## tetragonal CoPd4Sn5 (space group P4/mmm)
r2SCAN results
density of states within about 0.2 eV of the Fermi level: 0.519 states/eV per atom

## Ta2Au2C (space group R-3m)
HSE06 results
elastic constant C33: 306.3 GPa
elastic constant C44: 76.73 GPa
Poisson's ratio (Hill average): 0.362
longitudinal speed of sound in a polycrystal: 4.127 km/s
transverse speed of sound in a polycrystal: 1.921 km/s
elastic Debye temperature: 259.1 K